formula & system & theory & remark & result \\
\hline
thermal ABC-type ALD of CoAl (A = CoH(PF3)4, B = AlI3, C = H2) on Al/Co-terminated CoAl(110) & doses: 10 Pa for 2 s then 100 Pa for 10 s then 100 Pa for 10 s, with 5 s purges & a mean-field microkinetic model on rev-vdW-DF2 (worse than guessing on published processes) & this model missed its lab check; growth from the precursor alone may be false; no growth of CoAl; that may be false, as this functional puts deposition too far uphill; not yet steady & net Al growth per cycle (300 °C) 0.029 atoms/nm²; net Co growth per cycle (300 °C) 0.029 atoms/nm² \\
thermal atomic layer deposition of IrAl by sequential pulses of IrCl(CO)3 and AlH3(N(CH3)3) on the Al/Ir-terminated IrAl(110) surface & doses: 10 Pa for 2 s then 100 Pa for 10 s, with 5 s purges & a mean-field microkinetic model on r2SCAN+rVV10//rev-vdW-DF2 (worse than guessing on published processes) & this model missed its lab check; growth from the precursor alone may be false; the model has no sink for the precursor's carbon, so any that stays limits growth; saturation is unsure, as dense layers rebuild the surface; growth, off the film's composition, with solid C favoured; the co-reactant alone keeps depositing its own metal & net Al growth per cycle (200 °C) 0.97 atoms/nm²; net Ir growth per cycle (200 °C) 12 atoms/nm² \\
thermal ALD of RhAl on Al/Rh-terminated RhAl(110) from [RhCl(CO)2]2, then AlH(CH3)2 & doses: 10 Pa for 2 s then 100 Pa for 10 s, with 5 s purges & a mean-field microkinetic model on RPBE//rev-vdW-DF2 (worse than guessing on published processes) & this model missed its lab check; growth from the precursor alone may be false; the model has no sink for the precursor's carbon, so any that stays limits growth; self-limited growth, off the film's composition & net Al growth per cycle (200 °C) 0.00 atoms/nm²; net Rh growth per cycle (200 °C) 20 atoms/nm² \\
thermal atomic layer deposition of TiAl on Al-terminated γ-TiAl(110) using Ti(CH3CH(CH3)O)4 followed by Al(CH3)3 and then H2 & doses: 10 Pa for 2 s then 100 Pa for 10 s then 100 Pa for 10 s, with 5 s purges & a mean-field microkinetic model on RPBE//rev-vdW-DF2 (worse than guessing on published processes) & this model missed its lab check; the model has no sink for the precursor's carbon, so any that stays limits growth; saturation is unsure, as dense layers rebuild the surface; no growth of TiAl, with solid C favoured; that may be false, as this functional puts deposition too far uphill; the co-reactant alone keeps depositing its own metal; not yet steady & net Al growth per cycle (300 °C) 0.26 atoms/nm²; net Ti growth per cycle (300 °C) 0.00 atoms/nm² \\